Calculated properties

Zr2Rh6C in Fm-3m by DFT (r2SCAN) => shear elastic modulus 102 GPa, tensile modulus 269 GPa, Poisson's ratio (μ) 0.31, ρ_calc 10.5 g cm⁻³, hydrostatic bulk modulus 240 GPa, A^U 0.14
YMgAu2 in Fm-3m by DFT (r2SCAN) => shear elastic modulus 20.6 GPa, tensile modulus 57.6 GPa, Poisson's ratio (μ) 0.40, ρ_calc 10.3 g cm⁻³, hydrostatic bulk modulus 92.5 GPa, A^U 0.05
Ag2SeO3 in P2_1/c by DFT (r2SCAN) => shear elastic modulus 8.4 GPa, tensile modulus 23.7 GPa, Poisson's ratio (μ) 0.41, ρ_calc 6.53 g cm⁻³, hydrostatic bulk modulus 44.6 GPa, A^U 0.95; vs experiment: density = 5.93 g/cm³ (298 K)
Ba3NiAu in C2/m by r2SCAN+rVV10 => shear elastic modulus 8.3 GPa, tensile modulus 21.2 GPa, Poisson's ratio (μ) 0.27, ρ_calc 5.64 g cm⁻³, hydrostatic bulk modulus 14.0 GPa, A^U 0.86
α-Zr5Si4 by DFT (r2SCAN) => shear elastic modulus 88.8 GPa, tensile modulus 220 GPa, Poisson's ratio (μ) 0.24, ρ_calc 5.67 g cm⁻³, hydrostatic bulk modulus 140 GPa, A^U 0.03; vs experiment: density = 5.682 g/cm³ (X-ray)
CaPd2F11 in I4/mcm by DFT (r2SCAN) => shear elastic modulus 26.2 GPa, tensile modulus 68.4 GPa, Poisson's ratio (μ) 0.31, ρ_calc 3.91 g cm⁻³, hydrostatic bulk modulus 58.1 GPa, A^U 0.35
half-Heusler ScRhTe by DFT (r2SCAN) => shear elastic modulus 52.1 GPa, tensile modulus 137 GPa, Poisson's ratio (μ) 0.31, ρ_calc 7.40 g cm⁻³, hydrostatic bulk modulus 121 GPa, A^U 0.01
Cu2InS3 in Cc by DFT (r2SCAN) => shear elastic modulus 25.1 GPa, tensile modulus 67.9 GPa, Poisson's ratio (μ) 0.36, ρ_calc 4.72 g cm⁻³, hydrostatic bulk modulus 78.3 GPa, A^U 1.2
Ta4NiIr in I422 by DFT (r2SCAN) => shear elastic modulus 83.8 GPa, tensile modulus 226 GPa, Poisson's ratio (μ) 0.35, ρ_calc 16.4 g cm⁻³, hydrostatic bulk modulus 245 GPa, A^U 0.65
cotunnite-type EuCl2 by r2SCAN+rVV10 => shear elastic modulus 17.6 GPa, tensile modulus 46.3 GPa, Poisson's ratio (μ) 0.32, ρ_calc 5.04 g cm⁻³, hydrostatic bulk modulus 42.0 GPa, A^U 0.52; vs experiment: density = 4.9 g/cm³ (PbCl2 type, 298 K, X-ray diffraction)
Cu5Zn4Ga in P4/mmm by DFT (r2SCAN) => shear elastic modulus 32.9 GPa, tensile modulus 91.2 GPa, Poisson's ratio (μ) 0.39, ρ_calc 8.57 g cm⁻³, hydrostatic bulk modulus 132 GPa, A^U 23
NbWMo2B4 in Amm2 by DFT (r2SCAN) => shear elastic modulus 206 GPa, tensile modulus 509 GPa, Poisson's ratio (μ) 0.23, ρ_calc 10.1 g cm⁻³, hydrostatic bulk modulus 319 GPa, A^U 0.13
BaPtGa in P2_13 by DFT (r2SCAN) => shear elastic modulus 12.4 GPa, tensile modulus 34.7 GPa, Poisson's ratio (μ) 0.40, ρ_calc 8.23 g cm⁻³, hydrostatic bulk modulus 58.0 GPa, A^U 0.06
SrCa6Zn2 in C2/m by DFT (r2SCAN) => shear elastic modulus 12.8 GPa, tensile modulus 31.9 GPa, Poisson's ratio (μ) 0.24, ρ_calc 2.36 g cm⁻³, hydrostatic bulk modulus 20.8 GPa, A^U 0.29
C12H12Cl2CuN4O10 in P-1 by r2SCAN+rVV10 => shear elastic modulus 5.6 GPa, tensile modulus 15.2 GPa, Poisson's ratio (μ) 0.35, ρ_calc 1.99 g cm⁻³, hydrostatic bulk modulus 14.0 GPa, A^U 8.6
HfCo6Ga6 in Immm by DFT (r2SCAN) => shear elastic modulus 85.5 GPa, tensile modulus 216 GPa, Poisson's ratio (μ) 0.27, ρ_calc 9.15 g cm⁻³, hydrostatic bulk modulus 154 GPa, A^U 0.25
BiGa2IrO8 in Cmmm by DFT (r2SCAN) => shear elastic modulus 94.6 GPa, tensile modulus 245 GPa, Poisson's ratio (μ) 0.30, ρ_calc 8.34 g cm⁻³, hydrostatic bulk modulus 196 GPa, A^U 1.9
AgAlS2 in Pna2_1 by DFT (r2SCAN) => shear elastic modulus 21.0 GPa, tensile modulus 57.2 GPa, Poisson's ratio (μ) 0.36, ρ_calc 3.88 g cm⁻³, hydrostatic bulk modulus 68.8 GPa, A^U 0.21; vs experiment: AgAlS2 (chalcopyrite, I-42d): density = 3.94 g/cm³
Sr2AgZn in P2_1/m by DFT (r2SCAN) => shear elastic modulus 11.4 GPa, tensile modulus 30.0 GPa, Poisson's ratio (μ) 0.32, ρ_calc 4.57 g cm⁻³, hydrostatic bulk modulus 27.3 GPa, A^U 0.50
La5Ni2Zn in I4/mcm by DFT (r2SCAN) => shear elastic modulus 6.0 GPa, tensile modulus 17.1 GPa, Poisson's ratio (μ) 0.43, ρ_calc 6.75 g cm⁻³, hydrostatic bulk modulus 40.1 GPa, A^U 10
ZnInAlTe4 in I-4 by r2SCAN+rVV10 => shear elastic modulus 19.7 GPa, tensile modulus 49.6 GPa, Poisson's ratio (μ) 0.26, ρ_calc 5.35 g cm⁻³, hydrostatic bulk modulus 34.8 GPa, A^U 0.86
La2Pd3Zn6 in P-62m by DFT (r2SCAN) => shear elastic modulus 20.5 GPa, tensile modulus 56.8 GPa, Poisson's ratio (μ) 0.38, ρ_calc 7.83 g cm⁻³, hydrostatic bulk modulus 82.0 GPa, A^U 0.04
Na3BiO4 in P2/c by DFT (r2SCAN) => shear elastic modulus 45.1 GPa, tensile modulus 111 GPa, Poisson's ratio (μ) 0.23, ρ_calc 5.48 g cm⁻³, hydrostatic bulk modulus 68.1 GPa, A^U 0.27
Ag2Al2TeSe3 in C2 by r2SCAN+rVV10 => shear elastic modulus 16.2 GPa, tensile modulus 44.4 GPa, Poisson's ratio (μ) 0.37, ρ_calc 5.13 g cm⁻³, hydrostatic bulk modulus 57.3 GPa, A^U 0.76